Simulation summary

With HSE06 hybrid DFT, we obtain for a Zn–Zn defect pair (Zn_{Si}–Zn_{Si}) in c-Si (charge -1, spin 1/2, about C2h symmetry, nucleus: Si with 4 Si at 2.36 Å, 3.84 Å from the atom with the most spin, mean of 4 alike) (remark: probably depends on the cell's size; the isotropic part lacks core polarization) a principal ²⁹Si hyperfine value (smallest in size) of -1.80 MHz, a principal ²⁹Si hyperfine value (middle in size) of -1.93 MHz and a principal ²⁹Si hyperfine value (largest in size) of -7.26 MHz.
With HSE06 hybrid DFT, we obtain for a F–vacancy defect pair (F_{C}–V_{Si}) in 4H-SiC in P63mc (4H polytype, charge +1, spin 1, on the hexagonal site of Si and the quasi-cubic site of C, about Cs symmetry, nucleus: Si with 4 C at 1.83 to 1.90 Å, 1.83 Å from the atom with the most spin, mean of 2 alike, the higher in isotropic coupling's size of 2 such) (remark: the isotropic part lacks core polarization) a principal ²⁹Si hyperfine value (smallest in size) of 10.3 MHz, a principal ²⁹Si hyperfine value (middle in size) of 11.4 MHz and a principal ²⁹Si hyperfine value (largest in size) of 12.1 MHz.
With HSE06 hybrid DFT, we obtain for C on Si's site in beta-Si3N4 in P63/m (charge -3, spin 1/2, about C1 symmetry, nucleus: Si with 4 N at 1.71 to 1.74 Å, 2.53 Å from the atom with the most spin) (remark: this charge is never the stable one; the isotropic part lacks core polarization) a principal ²⁹Si hyperfine value (smallest in size) of -56.0 MHz, a principal ²⁹Si hyperfine value (middle in size) of -56.1 MHz and a principal ²⁹Si hyperfine value (largest in size) of -67.0 MHz.
Calculations on a B–Mg defect pair (B_{Si}–Mg_{Si}) in quartz (SiO2) in P3221 (charge -2, spin 1/2, about C1 symmetry, nucleus: Si with 4 O at 1.59 to 1.64 Å, 3.73 Å from the atom with the most spin) with HSE06 hybrid DFT (remark: the isotropic part lacks core polarization) yield a principal ²⁹Si hyperfine value (smallest in size) of -0.14 MHz, a principal ²⁹Si hyperfine value (middle in size) of 0.69 MHz and a principal ²⁹Si hyperfine value (largest in size) of 0.80 MHz.